Calculated properties

ZnO (P63mc) with La on 6.25% of the Zn sites (2.6×10²¹ cm⁻³), periodic array of neutral dopants, at the undoped r2SCAN lattice, site symmetry 3m; r²SCAN (remark: not checked against measurements); average distance from La to its nearest neighbors 2.230 Å; minimum nearest-neighbour distance of La 2.215 Å; longest bond length around La 2.275 Å; La off-centering distance 0.05 Å; mean radius R1 of the replaced atom's first coordination shell in the dopant-free host 1.973 Å